PBEsol ΔSCF on r²SCAN+rVV10 geometries run on clean Mo(110) surface, surface Mo atom (bonded to H and 10 Mo, and to C and Si of the adsorbate; 0.1 Å above the adsorbate-free surface's top heavy atom; one of 2 alike) beside reacted SiMe3Cl (split into C3H9Si (on Mo) and Cl (on Mo)), at a coverage of 0.89/nm² (remark: its lab check passed, but had no case like this; other products may be lower) finished: Mo 3d5/2 XPS peak position on a Fermi-referenced binding-energy scale calibrated with one measured line = 227.81 eV, ΔBE(Mo 3d5/2) vs. the substrate peak = -0.09 eV